DFT results

When HgCu2SiSSe3 (Cm) is calculated with r²SCAN, the electron band mass is 0.09 m_0.

We ran AM05+U on Mn2LaSb2 (P-3m1) and found that its volume is 24.7 Å^3/atom.

When InScN2 (P-4m2) (uniaxial ε_[001] = +1.5%, ε⊥ = 0) is calculated with r²SCAN, the ΔE vs. the undeformed cell is 1.576 meV/atom and the uniaxial stress (tension positive) is 2.556 GPa.

When LaCaNS (R3m) is calculated with GGA-PBEsol, the B0 is 86 GPa.